First-principles data

cubic Sc₃In was studied in DFT (PBEsol), where its C44 equals 44.55 GPa, its VRH Poisson's ratio equals 0.271, its polycrystalline longitudinal sound velocity equals 4.952 km s⁻¹, its transverse wave speed cT in a polycrystalline solid equals 2.774 km s⁻¹ and its Debye characteristic temperature from elastic data equals 327.6 K. Experiment gives Sc3In (P63/mmc) a Debye temperature of 343 K (from elastic constants, sound velocity). Within DFT (PBEsol), NbTi₆Mo (space group P4/mmm) is found to have an average volume per atom of 16.3 Å³/atom. Within LDA (VWN), antimony sesquioxide (Sb₂O₃) (space group P2₁/m) (at 6 GPa) is found to have an average electron effective mass of 0.61 m0. ScAgTe₂ (space group P3m1) was studied in MS-PBEl, where its ΔEf equals -0.82 eV/atom. Within DFT (r2SCAN), V₄CdO₁₀ (space group Amm2) (+1.5% uniaxial strain along [001]) is found to have a magnetic moment of 0.13 Bohr magnetons per atom. In₃Y₄BN₈ (space group P3m1) (at 10 GPa) was studied in hybrid DFT (HSE06) (remark: doubtful), where its orientationally averaged effective hole mass (harmonic average) equals 4.797 m0. Within GAM, W₂Co₃Al₃ (space group P4mm) (on the lattice of Ti2Co3Al3) is found to have a D(E) averaged from about 0.2 eV below to about 0.2 eV above EF of 1.028 states/eV per atom. Within PBEsol+DMFT, Na₂Cu₂CrTe₄ (space group C2/m) is found to have a calculated band gap Eg of 0.00 eV. Li2HgGeS2Se2 (space group Fmm2) (-2% biaxial strain in the (001) plane) was studied in DFT-LDA (remark: doubtful), where its orientationally averaged effective hole mass (harmonic average) equals 0.964 m0. Fe2Ni (space group Immm) (+2% biaxial strain in the (010) plane) was studied in MEAM (force field) (remark: doubtful: it relaxed to a cell whose proportions differ from the given one's by over 8%), where its average volume per atom equals 11.8 Å³/atom. Within DSH+SOC, Zr₃Pt₂NiGe₃ (space group P3m1) (+0.5% biaxial strain in the (11-20) plane) is found to have a calculated band gap Eg of 0.81 eV. YIn₂Ga₂N₅ (space group Immm) was studied in TM, where its calculated band gap Eg equals 0.66 eV.